Relaxed structures from a DFT study of interstitial Ge near the interface of HfO2/SiO2 on Si0.75Ge0.25(001) strained to Si

They can include metastable forms and reference structures, such as a clean host or a free molecule. Learned potentials proposed many of the starting structures, and made any amorphous part.

A periodic cell (Ge23H4Hf33O130Si100, charge +2), relaxed in r2SCAN:
290
Lattice="10.8885 0 0 0 10.8885 0 1.0626 -0.3853 38.1647" pbc="T T T"
O 2.802 2.838 0.134
Si 4.048 3.893 0.196
Si 2.103 7.137 0.221
O 8.4 8.071 0.182
Si 9.494 9.277 0.167
Si 1.611 1.752 0.302
Si 4.152 9.456 0.259
Si 7.223 6.978 0.382
Si 7.395 1.694 0.491
Si 9.03 3.467 0.479
Ge 10.83 5.3 0.998
Ge 2.857 0.078 1.53
Si 0.325 8.235 1.451
Si 8.516 0.017 1.642
Si 5.647 2.793 1.61
Si 3.107 5.557 1.619
Ge 5.617 8.193 1.621
Si 8.244 5.362 1.721
Ge 0.062 2.684 1.795
Si 4.3 1.386 2.953
Ge 1.612 4.234 3.035
Ge 9.826 6.85 2.992
Si 1.564 9.556 2.987
Ge 7.01 9.624 2.988
Si 6.931 4.067 3.146
Si 4.353 6.841 3.117
Si 9.711 1.274 3.218
Si 5.614 0.055 4.392
Ge 2.955 2.705 4.405
Si 2.93 8.219 4.389
Ge 8.334 8.209 4.433
Si 0.266 -0.038 4.476
Si 8.343 2.717 4.47
Si 0.234 5.505 4.49
Si 5.66 5.484 4.503
Si 1.576 1.365 5.835
Si 6.969 1.37 5.783
Si 4.27 4.125 5.796
Si 9.738 4.097 5.811
Si 1.592 6.878 5.787
Si 9.767 9.529 5.803
Si 4.294 9.562 5.792
Si 7.022 6.81 5.866
Si 2.969 0.046 7.19
Ge 8.358 0.008 7.159
Si 0.211 2.738 7.191
Ge 5.608 2.724 7.167
Ge 2.919 5.492 7.186
Si 8.414 5.472 7.201
Si 5.653 8.204 7.194
Ge 11.08 8.151 7.203
Si 4.289 1.379 8.609
Si 9.738 1.374 8.554
Si 1.551 4.111 8.568
Ge 6.998 4.123 8.567
Si 4.321 6.827 8.577
Si 9.724 6.804 8.623
Si 7.014 9.538 8.584
Ge 1.575 9.575 8.571
Si 5.692 0.034 9.949
Si 11.037 0.006 9.937
Si 2.95 2.8 9.925
Ge 8.355 2.7 9.974
Si 5.636 5.474 9.972
Si 11.097 5.45 9.966
Ge 2.964 8.181 9.983
Si 8.362 8.187 9.967
Si 1.554 1.401 11.154
Si 9.702 4.118 11.305
Si 1.559 6.807 11.346
Si 6.988 6.834 11.315
Si 4.378 9.568 11.309
Si 6.998 1.343 11.419
Si 4.311 4.117 11.382
Si 9.695 9.546 11.376
Ge 2.961 0.112 12.527
Ge 11.052 2.659 12.565
Si 2.974 5.536 12.721
Ge 8.336 5.476 12.719
Si 11.095 8.18 12.701
Si 8.331 -0.025 12.819
Si 5.66 2.732 12.785
Ge 5.682 8.195 12.771
Ge 1.559 4.075 13.899
Si 1.647 9.596 13.886
Si 4.286 1.331 14.1
Si 9.764 1.317 14.081
Si 9.746 6.85 14.1
Si 6.982 4.101 14.182
Si 4.232 6.913 14.201
Ge 7.031 9.525 14.374
Si 2.634 2.504 15.249
Si 0.539 0.168 15.315
Si 8.708 2.963 15.342
Si 10.921 5.213 15.258
Si 3.251 8.766 15.373
Si 5.049 10.417 15.426
Si 5.829 5.755 15.468
Si 8.251 7.832 15.648
O 1.561 1.372 15.737
O 9.817 4.098 15.799
O 7.058 6.748 15.877
H 0.814 5.821 16.353
O 3.054 3.315 16.581
O 8.169 2.179 16.663
O 11.178 10.228 16.704
H 5.295 -0.035 16.829
O 2.456 8.632 16.824
O 5.096 5.416 16.875
O 8.893 8.075 17.131
Si 1.262 9.35 17.694
O 6.461 3.548 18.01
Si 2.581 3.378 18.134
O 10.023 5.897 18.141
Si 7.842 2.711 18.166
O 1.054 3.967 18.226
Si 5.304 4.646 18.281
Si 9.777 7.483 18.376
O 11.209 8.236 18.385
O 9.212 3.462 18.643
O 2.677 1.891 18.729
O 3.817 4.216 18.795
Si 10.489 4.482 18.811
O 1.958 10.26 18.827
O 7.419 1.499 19.117
O 5.951 5.566 19.441
Si 2.059 0.752 19.681
O 8.987 7.717 19.793
O 0.557 1.271 20.033
O 6.656 10.06 20.124
Si 7.519 0.535 20.401
O 10.716 4.736 20.375
O 9.118 0.253 20.567
O 2.923 0.56 21.023
Si 6.379 5.179 20.961
Si 10.377 1.024 21.197
O 7.823 4.52 21.226
Si 9.184 7.981 21.389
Hf 5.987 8.792 21.461
O 5.274 4.144 21.58
O 6.373 6.651 21.662
O 10.357 8.946 21.726
O 7.07 1.198 21.795
O 3.242 5.743 21.811
O 10.017 2.408 22.042
Hf 9.703 4.453 21.986
O 4.139 8.217 22.041
O 9.312 6.572 22.241
O 7.843 8.564 22.21
O 2.84 3.128 22.31
Si 3.879 4.35 22.338
O 1.538 7.685 22.295
O 11.031 0.271 22.477
Si 3.001 7.169 22.518
O 5.379 10.268 22.722
Hf 3.137 1.022 22.936
O 11.281 4.806 23.293
Hf 0.683 9.222 23.267
O 2.572 9.944 23.436
Hf 7.565 6.625 23.486
Hf 6.567 0.837 23.681
O 4.891 1.947 23.73
O 1.578 1.803 23.881
O 3.83 4.582 23.998
O 6.456 4.993 23.972
Hf 10.422 1.529 24.095
O 8.847 4.85 24.099
O 8.396 1.972 24.153
O 3.33 7.189 24.196
O 5.865 7.6 24.195
Hf 1.834 3.817 24.316
Hf 4.425 9.177 24.268
O 11.449 7.816 24.804
Hf 10.418 6.021 24.876
O 8.718 7.44 24.937
O 10.624 10.593 24.877
O 6.205 10.133 25.036
Hf 5.023 5.908 25.131
O 3.701 0.328 25.204
Hf 7.493 3.593 25.16
O 10.983 3.062 25.401
O 1.364 5.466 25.616
O 6.567 1.657 25.695
Hf 4.527 2.192 25.86
O 2.7 3.001 26.048
O 5.575 3.999 26.087
Hf 2.14 7.305 26.15
O 3.699 8.76 26.173
O 6.685 6.259 26.475
O 3.744 6.01 26.66
O 8.593 9.755 26.666
O 9.774 5.978 26.755
Hf 6.812 -0.259 26.893
Hf 8.284 7.572 26.924
Hf 10.51 10.411 26.924
O 1.44 0.766 27.003
O 1.263 9.107 27.012
Hf 3.007 10.465 27.037
O 7.98 3.739 27.059
O 9.91 1.442 27.179
Hf 0.921 2.706 27.288
O 4.669 0.888 27.502
O 6.486 8.8 27.699
Hf 6.491 4.901 28.034
O 1.915 6.882 28.217
O 9.959 7.924 28.169
O 7.248 1.114 28.338
O 10.373 3.895 28.358
Hf 8.858 2.478 28.516
O 2.221 3.774 28.471
O 4.882 3.657 28.612
Hf 3.359 5.457 28.631
O 8.009 6.148 28.701
Hf 9.94 5.84 28.882
O 5.203 6.375 28.997
O 2.753 9.697 29.002
O 10.602 10.317 29.02
Hf 0.818 8.498 29.111
Hf 5.577 1.862 29.333
O 0.905 1.85 29.512
Hf 5.758 8.31 29.52
O 7.275 3.445 29.553
O 5.384 10.457 29.797
O 3.714 1.487 30.059
Hf 2.341 2.95 30.342
O 11.042 6.928 30.272
O 9.248 1.854 30.427
O 2.881 5.103 30.532
O 7.372 8.187 30.513
Hf 3.581 10.341 30.646
Hf 10.878 0.473 30.721
O 9.516 4.632 30.908
O 4.39 8.447 31.031
O 0.919 9.348 31.029
O 5.843 2.467 31.392
Hf 7.909 3.216 31.523
O 1.931 0.844 31.763
O 1.047 3.671 31.814
Si 10.564 4.481 32.112
Si 7.696 8.397 32.077
O 3.495 3.372 32.222
O 7.064 4.903 32.231
Hf 11.147 7.846 32.253
O 9.871 0.069 32.433
O 2.378 7.197 32.401
O 9.156 7.848 32.375
O 7.436 9.946 32.451
Hf 2.496 5.171 32.583
Si 4.82 2.584 32.654
O 7.805 1.704 32.816
O 11.215 5.796 32.78
O 3.213 9.827 32.848
O 6.49 7.576 32.903
Si 8.395 0.23 33.056
Si 2.74 0.46 33.135
O 4.245 1.121 33.086
O 4.714 5.928 33.099
Hf 4.052 7.941 33.061
O 9.762 3.564 33.236
Si 6.362 5.924 33.226
O 5.43 3.311 33.995
O 11.219 8.672 34.084
O 1.919 0.761 34.47
O 2.416 5.186 34.573
O 8.248 0.027 34.691
O 7.179 5.822 34.653
Si 9.97 3.407 34.872
O 3.406 7.629 34.952
O 11.499 2.876 35.255
O 9.269 7.436 35.422
O 3.481 2.531 35.523
O 8.802 2.465 35.463
Si 5.107 2.785 35.503
O 9.626 4.873 35.464
Si 2.451 6.458 35.549
Si 10.768 8.106 35.5
Si 1.95 1.948 35.567
Si 8.482 6.033 35.593
Si 7.791 1.206 35.679
O 6.184 1.557 35.68
O 11.84 6.972 35.955
O 5.444 3.78 36.773
O 10.787 9.209 36.751
O 2.937 5.9 37.028
O 1.844 1.27 37.057
O 7.865 5.974 37.114
O 8.081 0.701 37.202
H 10.62 3.481 37.322
H 5.899 9.683 37.26
O 4.122 7.973 37.905

A periodic cell (Ge23H4Hf33O130Si100), relaxed in r2SCAN:
290
Lattice="10.8885 0 0 0 10.8885 0 1.0626 -0.3853 38.1647" pbc="T T T"
O 2.832 2.667 0.071
O 8.308 8.114 0.132
Si 1.545 1.706 0.337
Si 4.007 3.79 0.263
Si 9.474 9.245 0.252
Si 4.252 9.644 0.325
Ge 0.895 6.014 0.384
Si 7.194 6.97 0.417
Si 7.472 1.773 0.521
Si 9.1 3.541 0.531
Ge 2.751 0.021 1.6
Si 5.634 2.722 1.648
Si 2.971 5.475 1.58
Si 0.21 8.083 1.557
Si 8.481 0.018 1.67
Ge 5.574 8.18 1.655
Ge 10.934 2.737 1.793
Ge 8.258 5.371 1.768
Si 4.237 1.343 2.986
Si 9.739 6.78 3.029
Si 1.48 9.458 3.007
Ge 7 9.581 3.025
Ge 1.554 4.161 3.07
Si 4.258 6.775 3.069
Si 9.736 1.268 3.194
Si 6.87 4.059 3.158
Si 5.573 0.009 4.403
Ge 2.894 2.683 4.434
Si 8.31 2.685 4.449
Ge 8.347 8.128 4.423
Si 2.878 8.154 4.394
Si 5.576 5.449 4.502
Si 0.154 5.468 4.463
Si 0.216 10.805 4.49
Si 1.538 1.315 5.848
Si 6.938 1.341 5.777
Si 4.222 4.082 5.816
Si 9.689 4.066 5.81
Si 1.524 6.815 5.779
Si 6.966 6.788 5.85
Si 4.246 9.51 5.793
Si 9.706 9.494 5.814
Si 2.927 0 7.197
Ge 8.317 -0.02 7.164
Ge 5.581 2.696 7.169
Si 11.054 2.702 7.187
Si 8.357 5.441 7.191
Ge 2.865 5.454 7.19
Ge 11.038 8.118 7.198
Si 5.609 8.164 7.199
Si 4.257 1.344 8.603
Si 9.697 1.344 8.555
Si 1.504 4.075 8.572
Ge 6.963 4.092 8.572
Si 4.272 6.792 8.576
Si 9.68 6.771 8.614
Ge 1.534 9.532 8.576
Si 6.97 9.508 8.584
Si 11.002 -0.024 9.934
Si 2.914 2.767 9.92
Si 5.655 0.006 9.953
Ge 8.323 2.675 9.977
Si 5.595 5.443 9.969
Si 11.056 5.423 9.967
Ge 2.926 8.147 9.989
Si 8.326 8.16 9.963
Si 1.52 1.371 11.152
Si 9.668 4.09 11.307
Si 6.95 6.807 11.308
Si 4.339 9.54 11.309
Si 6.966 1.318 11.419
Si 4.274 4.088 11.378
Si 1.522 6.78 11.351
Si 9.661 9.52 11.374
Ge 2.926 0.085 12.53
Ge 11.027 2.638 12.564
Si 2.944 5.51 12.722
Ge 8.302 5.455 12.712
Si 11.064 8.161 12.703
Si 8.306 -0.045 12.82
Si 5.629 2.709 12.783
Ge 5.652 8.172 12.767
Ge 1.533 4.049 13.904
Si 1.614 9.576 13.9
Si 4.258 1.308 14.096
Si 9.741 1.299 14.085
Si 9.713 6.829 14.094
Si 6.954 4.082 14.179
Si 4.206 6.891 14.201
Ge 7.004 9.503 14.369
Si 2.616 2.484 15.247
Si 10.892 5.195 15.247
Si 0.52 0.162 15.324
Si 8.687 2.954 15.333
Si 3.23 8.748 15.371
Si 5.024 10.396 15.422
Si 5.812 5.743 15.46
Si 8.225 7.814 15.639
O 1.543 1.362 15.77
O 9.791 4.086 15.819
O 7.037 6.73 15.91
H 0.777 5.808 16.348
O 3.06 3.294 16.584
O 8.155 2.181 16.674
O 11.164 10.232 16.732
H 5.259 -0.062 16.831
O 2.45 8.629 16.846
O 5.083 5.4 16.88
O 8.879 8.062 17.133
Si 1.254 9.347 17.698
Si 2.588 3.367 18.128
O 6.471 3.561 18.061
Si 7.848 2.715 18.168
O 1.061 3.959 18.238
O 10.015 5.894 18.165
Si 5.299 4.651 18.285
Si 9.768 7.483 18.367
O 11.2 8.233 18.4
O 2.685 1.884 18.741
O 9.222 3.45 18.667
O 3.817 4.205 18.81
Si 10.497 4.476 18.808
O 1.944 10.248 18.855
O 7.43 1.499 19.123
O 5.933 5.588 19.449
Si 2.06 0.748 19.684
O 8.985 7.728 19.797
O 0.564 1.284 20.046
O 6.667 10.069 20.137
Si 7.529 0.546 20.406
O 10.731 4.733 20.378
O 9.126 0.261 20.589
O 2.922 0.568 21.036
Si 6.388 5.196 20.956
Si 10.385 1.038 21.207
O 7.834 4.541 21.226
Si 9.197 7.995 21.384
Hf 6.002 8.802 21.468
O 5.29 4.16 21.589
O 6.387 6.667 21.665
O 10.37 8.958 21.731
O 7.078 1.215 21.798
O 3.256 5.762 21.814
Hf 9.717 4.468 21.98
O 4.148 8.237 22.035
O 10.028 2.422 22.054
O 9.329 6.586 22.24
O 7.86 8.577 22.216
O 2.855 3.146 22.317
Si 3.893 4.369 22.34
O 1.55 7.699 22.303
O 11.038 0.285 22.489
Si 3.014 7.189 22.52
O 5.389 10.287 22.725
Hf 3.152 1.038 22.94
O 11.295 4.821 23.294
Hf 0.693 9.24 23.273
O 2.584 9.959 23.444
Hf 7.587 6.644 23.485
Hf 6.58 0.858 23.682
O 4.909 1.971 23.73
O 1.592 1.818 23.882
O 3.844 4.605 23.999
O 6.473 5.014 23.963
Hf 10.437 1.546 24.108
O 8.863 4.873 24.106
O 8.411 1.991 24.156
O 3.35 7.212 24.196
O 5.883 7.625 24.187
Hf 1.848 3.834 24.318
Hf 4.441 9.2 24.272
O 11.468 7.837 24.81
Hf 10.438 6.041 24.878
O 8.741 7.467 24.931
O 10.637 10.608 24.882
O 6.225 10.156 25.037
Hf 5.043 5.93 25.126
O 3.721 0.349 25.197
Hf 7.509 3.616 25.158
O 11.004 3.084 25.405
O 1.387 5.489 25.614
O 6.586 1.68 25.695
Hf 4.547 2.213 25.864
O 2.721 3.021 26.046
O 5.595 4.022 26.076
Hf 2.16 7.328 26.157
O 3.72 8.783 26.177
O 6.713 6.28 26.459
O 3.767 6.035 26.653
O 8.61 9.786 26.668
O 9.798 6.009 26.755
Hf 6.826 -0.223 26.896
Hf 8.31 7.6 26.92
Hf 10.528 10.433 26.936
O 1.458 0.789 26.986
O 1.284 9.131 27.013
Hf 3.022 10.488 27.039
O 8.006 3.767 27.051
O 9.93 1.467 27.179
Hf 0.946 2.729 27.301
O 4.696 0.903 27.493
O 6.504 8.823 27.675
Hf 6.521 4.928 28.03
O 1.955 6.917 28.221
O 9.981 7.959 28.165
O 7.278 1.152 28.332
O 10.399 3.93 28.349
Hf 8.889 2.51 28.524
O 2.249 3.806 28.464
O 4.917 3.684 28.593
Hf 3.391 5.484 28.633
O 8.028 6.19 28.691
Hf 9.961 5.87 28.897
O 5.241 6.4 28.984
O 2.76 9.753 29.004
O 10.624 10.348 29.019
Hf 0.836 8.526 29.126
Hf 5.618 1.905 29.347
O 0.932 1.879 29.484
Hf 5.805 8.336 29.502
O 7.306 3.479 29.551
O 5.436 10.5 29.784
O 3.746 1.528 30.032
Hf 2.364 2.978 30.341
O 11.071 6.95 30.264
O 9.286 1.892 30.421
O 2.933 5.115 30.523
O 7.418 8.232 30.494
Hf 3.629 10.395 30.63
Hf 10.906 0.502 30.73
O 9.538 4.683 30.88
O 4.408 8.476 30.96
O 0.908 9.376 31.036
O 5.854 2.527 31.392
Hf 7.937 3.247 31.544
O 1.952 0.886 31.734
O 1.059 3.711 31.782
Si 10.576 4.518 32.098
Si 7.73 8.423 32.067
O 3.501 3.39 32.227
O 7.095 4.931 32.236
O 2.409 7.216 32.342
Hf 11.176 7.884 32.297
O 9.89 0.1 32.425
O 9.184 7.862 32.361
O 7.467 9.964 32.45
Hf 2.51 5.196 32.582
Si 4.836 2.617 32.671
O 7.809 1.709 32.773
O 11.237 5.824 32.771
O 3.235 9.854 32.767
O 6.507 7.601 32.861
O 4.268 1.13 33.031
Hf 4.099 7.966 32.984
Si 8.417 0.253 33.069
Si 2.759 0.48 33.114
O 4.746 5.956 33.084
O 9.765 3.584 33.189
Si 6.395 5.953 33.236
O 5.43 3.321 34.019
O 11.236 8.691 34.113
O 1.931 0.747 34.44
O 2.463 5.274 34.549
O 8.276 0.061 34.691
O 7.205 5.881 34.652
O 3.422 7.752 34.841
Si 9.983 3.421 34.855
O 11.508 2.861 35.187
O 8.775 2.51 35.383
O 9.661 4.907 35.389
O 9.306 7.453 35.416
O 3.469 2.517 35.475
Si 5.1 2.76 35.536
Si 2.501 6.583 35.482
O 6.193 1.537 35.644
Si 1.942 1.92 35.576
Si 8.517 6.053 35.617
Si 10.791 8.137 35.559
Si 7.81 1.234 35.704
O 1.008 6.998 35.935
O 5.418 3.724 36.815
O 10.827 9.195 36.817
O 3.196 6.121 36.906
O 1.824 1.23 37.036
O 7.908 5.946 37.114
O 8.145 0.783 37.205
H 10.607 3.544 37.345
O 4.397 8.258 37.537
H 6.172 10.105 37.623
Si 4.617 6.63 37.675

A periodic cell (Ge23H4Hf33O130Si100, charge -1, net moment 1 μB), relaxed in r2SCAN:
290
Lattice="10.8885 0 0 0 10.8885 0 1.0626 -0.3853 38.1647" pbc="T T T"
O 2.85 2.784 0.048
Ge 10.191 4.845 0.132
O 8.252 8.18 0.079
Si 4.033 3.896 0.215
Si 9.432 9.292 0.206
Si 1.626 1.746 0.327
Si 1.981 7.1 0.311
Si 4.067 9.432 0.334
Si 7.202 6.991 0.431
Si 7.215 1.59 0.491
Si 0.207 8.17 1.51
Ge 2.833 0.096 1.599
Si 5.605 2.795 1.633
Si 3.03 5.52 1.637
Si 8.422 0.01 1.663
Ge 10.904 2.791 1.656
Ge 8.414 5.468 1.726
Ge 5.57 8.177 1.652
Si 4.262 1.42 3.005
Si 6.994 4.095 3.048
Ge 1.531 4.194 2.996
Si 9.772 6.888 3.039
Si 1.498 9.546 2.981
Ge 6.992 9.579 3.039
Si 9.72 1.327 3.116
Si 4.312 6.799 3.112
Si 0.226 0.007 4.449
Si 5.599 0.061 4.394
Si 8.348 2.727 4.42
Ge 2.911 2.763 4.419
Si 0.184 5.535 4.425
Si 2.899 8.211 4.375
Si 5.692 5.466 4.455
Ge 8.394 8.206 4.452
Si 1.559 1.379 5.824
Si 6.975 1.393 5.757
Si 4.291 4.136 5.779
Si 9.729 4.116 5.777
Si 7.025 6.823 5.842
Si 1.558 6.863 5.756
Si 4.269 9.564 5.778
Si 9.745 9.588 5.812
Si 2.946 0.056 7.173
Ge 8.349 0.051 7.165
Ge 5.613 2.742 7.153
Si 11.08 2.754 7.168
Ge 2.922 5.507 7.155
Si 8.403 5.478 7.182
Si 5.642 8.206 7.171
Ge 11.066 8.17 7.17
Si 1.549 4.125 8.54
Si 4.287 1.387 8.584
Si 9.73 1.403 8.553
Ge 7 4.13 8.563
Si 4.31 6.839 8.562
Si 9.719 6.817 8.6
Ge 1.565 9.578 8.559
Si 7.002 9.552 8.563
Si 5.682 0.043 9.933
Si 11.031 0.02 9.92
Si 2.946 2.81 9.901
Si 11.096 5.466 9.946
Si 8.356 8.2 9.945
Ge 8.355 2.719 9.979
Si 5.628 5.484 9.952
Ge 2.958 8.189 9.974
Si 1.551 1.413 11.138
Si 9.707 4.135 11.295
Si 1.556 6.816 11.338
Si 6.982 6.846 11.293
Si 4.371 9.578 11.297
Si 6.995 1.35 11.407
Si 4.306 4.126 11.362
Si 9.69 9.559 11.358
Ge 2.955 0.123 12.516
Ge 11.057 2.674 12.555
Si 2.973 5.542 12.713
Ge 8.334 5.495 12.699
Si 11.089 8.192 12.688
Si 8.332 -0.014 12.81
Si 5.655 2.742 12.769
Ge 5.68 8.206 12.757
Ge 1.563 4.081 13.903
Si 1.641 9.608 13.882
Si 4.285 1.34 14.088
Si 9.767 1.331 14.075
Si 9.741 6.861 14.092
Si 6.984 4.114 14.162
Si 4.235 6.919 14.194
Ge 7.032 9.534 14.365
Si 2.637 2.504 15.242
Si 10.914 5.221 15.244
Si 0.542 0.186 15.308
Si 8.709 2.983 15.324
Si 3.252 8.775 15.357
Si 5.047 10.423 15.411
Si 5.84 5.764 15.452
Si 8.245 7.84 15.635
O 1.567 1.38 15.771
O 9.814 4.112 15.824
O 7.059 6.754 15.916
H 0.791 5.833 16.353
O 3.071 3.3 16.595
O 8.162 2.21 16.664
O 11.178 10.25 16.718
H 5.275 -0.036 16.822
O 2.464 8.646 16.833
O 5.117 5.399 16.875
O 8.892 8.08 17.138
Si 1.266 9.362 17.68
Si 2.592 3.38 18.132
O 6.46 3.538 18.091
Si 7.853 2.714 18.165
O 1.063 3.968 18.245
O 10.027 5.909 18.179
Si 5.306 4.653 18.282
Si 9.781 7.5 18.367
O 11.213 8.253 18.397
O 9.219 3.464 18.67
O 2.686 1.907 18.769
O 3.818 4.228 18.809
Si 10.498 4.484 18.812
O 1.957 10.262 18.841
O 7.464 1.482 19.116
O 5.94 5.584 19.453
Si 2.06 0.751 19.686
O 8.997 7.736 19.802
O 11.445 1.268 20.052
O 6.663 10.062 20.143
Si 7.528 0.539 20.41
O 10.726 4.725 20.387
O 9.12 0.242 20.618
O 2.917 0.557 21.041
Si 6.382 5.182 20.961
Si 10.386 1.023 21.22
O 7.825 4.523 21.236
Si 9.19 7.983 21.393
Hf 5.995 8.787 21.468
O 5.278 4.148 21.59
O 6.38 6.651 21.674
O 7.061 1.209 21.797
O 3.243 5.745 21.82
O 10.357 8.945 21.76
Hf 9.711 4.453 21.987
O 4.143 8.217 22.04
O 10.026 2.406 22.066
O 9.316 6.57 22.244
O 7.849 8.563 22.222
O 2.846 3.128 22.323
Si 3.882 4.352 22.345
O 1.543 7.685 22.309
O 11.046 0.271 22.499
Si 3.007 7.172 22.527
O 5.387 10.264 22.731
Hf 3.14 1.02 22.947
O 11.287 4.802 23.305
Hf 0.689 9.222 23.289
O 2.581 9.939 23.45
Hf 7.576 6.624 23.495
Hf 6.572 0.838 23.686
O 4.897 1.945 23.737
O 1.585 1.801 23.895
O 3.834 4.587 24.003
O 6.464 4.994 23.971
Hf 10.43 1.526 24.121
O 8.854 4.851 24.112
O 8.403 1.965 24.16
O 3.341 7.193 24.202
O 5.874 7.602 24.202
Hf 1.841 3.815 24.331
Hf 4.434 9.18 24.282
O 11.458 7.812 24.819
Hf 10.425 6.017 24.894
O 8.728 7.439 24.948
O 10.629 10.585 24.891
O 6.216 10.134 25.044
Hf 5.033 5.907 25.139
O 3.711 0.322 25.21
Hf 7.497 3.591 25.165
O 10.994 3.061 25.416
O 1.376 5.465 25.625
O 6.575 1.656 25.697
Hf 4.536 2.182 25.877
O 2.713 2.995 26.054
O 5.582 3.995 26.079
Hf 2.152 7.301 26.17
O 3.711 8.758 26.186
O 6.699 6.253 26.473
O 3.754 6.007 26.662
O 8.598 9.753 26.681
O 9.791 5.981 26.769
Hf 6.811 -0.26 26.91
Hf 8.295 7.568 26.943
Hf 10.516 10.403 26.949
O 1.449 0.759 26.997
O 1.273 9.102 27.024
O 7.994 3.738 27.054
Hf 3.011 10.457 27.059
O 9.918 1.436 27.182
Hf 0.933 2.697 27.317
O 4.688 0.868 27.5
O 6.486 8.795 27.697
Hf 6.507 4.895 28.041
O 1.945 6.89 28.228
O 9.964 7.927 28.184
O 7.262 1.121 28.337
O 10.383 3.898 28.359
Hf 8.874 2.475 28.535
O 2.236 3.769 28.472
O 4.903 3.65 28.594
Hf 3.372 5.448 28.651
O 8.017 6.151 28.699
Hf 9.948 5.833 28.916
O 5.22 6.363 28.993
O 2.755 9.714 29.02
O 10.612 10.317 29.027
Hf 0.823 8.491 29.141
Hf 5.595 1.869 29.356
O 0.908 1.851 29.492
Hf 5.756 8.302 29.527
O 7.3 3.459 29.551
O 5.415 10.474 29.8
O 3.723 1.5 30.03
O 11.066 6.909 30.267
O 9.268 1.858 30.423
Hf 2.338 2.95 30.361
O 2.887 5.09 30.53
O 7.368 8.147 30.501
Hf 10.891 0.468 30.744
Hf 3.614 10.357 30.661
O 9.533 4.636 30.912
O 4.389 8.451 31.007
O 0.889 9.34 31.045
O 5.838 2.511 31.375
Hf 7.919 3.233 31.552
O 1.946 0.844 31.729
O 1.039 3.659 31.822
Si 10.559 4.465 32.145
Si 7.699 8.376 32.067
O 3.486 3.366 32.214
O 7.072 4.922 32.223
O 9.16 7.823 32.339
Hf 11.152 7.843 32.312
O 9.863 0.081 32.428
O 2.381 7.193 32.396
O 7.449 9.935 32.384
Hf 2.496 5.167 32.623
Si 4.825 2.602 32.658
O 7.778 1.68 32.759
O 11.218 5.784 32.793
O 3.216 9.83 32.812
O 6.491 7.577 32.901
Si 8.376 0.218 33.047
O 4.266 1.107 33.005
Si 2.753 0.467 33.12
O 4.717 5.932 33.073
Hf 4.053 7.936 33.085
O 9.732 3.539 33.234
Si 6.366 5.921 33.246
O 5.432 3.341 33.975
O 11.172 8.695 34.09
O 1.921 0.768 34.425
O 2.457 5.216 34.572
O 8.181 -0.009 34.654
O 7.166 5.823 34.661
Si 9.94 3.35 34.911
O 3.422 7.642 34.933
O 11.494 2.839 35.205
O 8.756 2.38 35.427
O 3.46 2.585 35.411
O 9.574 4.827 35.441
O 9.272 7.397 35.387
Si 5.087 2.809 35.505
Si 10.748 8.112 35.534
O 6.121 1.542 35.579
Si 1.964 1.931 35.572
Si 8.464 6.014 35.643
Si 2.472 6.473 35.593
Si 7.71 1.137 35.697
O 11.846 6.975 35.877
O 5.449 3.782 36.76
O 10.795 9.2 36.762
O 2.014 1.16 36.988
O 2.958 5.937 37.034
O 7.846 5.968 37.137
O 7.853 0.557 37.187
H 10.616 1.367 37.216
H 5.768 9.609 37.282
O 3.979 7.984 38.032
Si 10.116 2.444 38.118
